DFT results

GGA-PBE predicts that Sn<sub>2</sub>AlPtLa<sub>2</sub> in Imm2 (+2.4% (001) biaxial strain) has a lattice constant a of 4.553 Å, a lattice constant b of 4.554 Å, a lattice constant c of 16.04 Å, a density of 7.364 g/cm³, a mean distance to the nearest neighbour of 2.904 Å and a shortest distance from Sn to its first shell of neighbours of 2.626 Å.